DFT results

compound  symmetry  case  method  remark  result
O3-NaScO2  R-3m  -1.5% biaxial strain in the (0001) plane  DFT (PBE)  -  E_strain 5.643 meV/atom; ⟨σ∥⟩ (tension positive) -4.973 GPa
trigonal LuCuNI  P3m1  -  DFT (PBEsol)  -  electron effective mass m* 0.48 m_e
hexagonal PdNiGe  P63/mmc  -  DFT (PBE)  doubtful: it includes the strain energy of another functional's geometry  formation enthalpy -0.20 eV/atom
K2NCl  P-6m2  -  DFT (PBE)  -  D_calc 1.756 g/cm3; mean nearest-neighbour (NN) spacing 2.649 Å; lattice parameter a 4.604 Å
trigonal Re2SSeTe2  P3m1  on the lattice of W2SSeTe2  rev-vdW-DF2  -  calculated bandgap 0.00 eV
tetragonal NaCuSe  P4/nmm  +1.6% biaxial strain in the (110) plane  DFT (PBE)  without LO-TO splitting  highest Γ-point phonon frequency 182 1/cm
monoclinic ordered NiSi0.25Ge0.75  Pm  -  PET-OMat-S (machine-learned potential)  -  volume 13.3 Å³/atom
GeSi2N4  R3m  +3% uniaxial strain along [0001]  GFN1-xTB (tight binding)  -  E_strain 10.14 meV/atom; σ_uniaxial (tensile > 0) 11.25 GPa